{"compound": "amorphous SiO2 bearing 4.1 silicon-bound CH3 groups per square nanometer", "system": "O atom (in a molecule with no bond to the surface; bonded to C; one of 6 alike) of intact adsorbed dicobalt hexacarbonyl tert-butylacetylene, 0.69 nm⁻² coverage", "method": "r²SCAN ΔSCF on r²SCAN+rVV10 geometries", "remark": "not checked against measurements; one small patch, and a learned potential made the glass", "initial-state part of the O 1s shift (relative to O bonded to C in gaseous CCTBA) [eV]": -0.37}
{"compound": "HfZrO4 (hafnium zirconate)", "space_group": "Pc", "system": "nearest-neighbor Y(Zr)–Al(Zr) pair, polar orthorhombic phase, Hf and Zr in alternate (001) planes, charge 0, atom: O with 1 O at 1.50 Å, 1 Al at 1.88 Å and 1 Hf at 2.31 Å, 1.9 Å from the defect", "method": "r²SCAN ΔSCF", "remark": "such values missed their lab check", "O 1s initial-state CLS vs. the equivalent site in defect-free bulk [eV]": 2.56}
{"compound": "hydrogen-passivated Si(110) surface with one H per outermost Si atom", "system": "O atom (bonded to Ru; one of 2 alike) of intact adsorbed RuO4, 0.80 nm⁻² coverage", "method": "r²SCAN ΔSCF on r²SCAN+rVV10 geometries", "remark": "not checked against measurements; at best metastable, as a reacted form is lower; a bond of the surface opens", "initial-state contribution to the oxygen 1s chemical shift from oxygen bonded to ruthenium in RuO4 vapour [eV]": -1.03}
{"compound": "hydroxylated (0001) surface of hexagonal La2O3 with 10.0 OH groups per nm²", "system": "surface O atom (bonded to O and 5 La; 3.5 Å below the adsorbate-free surface's top heavy atom) beside reacted ClF3 (split into ClF2 (on La) and F (on La)), 0.83 nm⁻² coverage", "method": "r²SCAN ΔSCF on r²SCAN+rVV10 geometries", "remark": "its lab check passed, but had no case like this; one of several forms of this termination; the surface is metastable, as it has a lower form; the substrate's O line converged slowly; other products may be lower", "initial-state O 1s chemical shift referenced to the substrate signal [eV]": 2.63}